Sr4ZnCdGe4O2S12 (P-4) by DFT-LDA (remark: doubtful: it includes the strain energy of another functional's geometry) -> energy relative to the composition-weighted average of Sr2ZnGe2OS6 and Sr2CdGe2OS6 in their P-421m forms 0.866 meV atom⁻¹